DFT results

When BrClH4Hg2P2 (Pmm2) is calculated with DD-r2SCANH, the calculated smallest direct gap is 4.371 eV.
We ran LC-ωPBE on PbS (P63mc) and found that its calculated smallest direct gap is 4.770 eV. As measured, PbS (rocksalt, Fm-3m) has a smallest direct gap of 0.41 eV (300 K, direct).